At the r2SCAN level, intermetallic Co3Pd2Ni3 (#160) shows a density of states within about 0.2 eV of the Fermi level of 0.948 states/eV per atom, a spin polarisation near the Fermi level of -68.46 % and a largest spin moment on one atom of 2.023 μB.

According to r2SCAN, the (11-20) surface of Ag4Al3 (R-3m) (4.3 Å film) has a density of states within about 0.2 eV of the Fermi level of 0.398 states/eV per atom.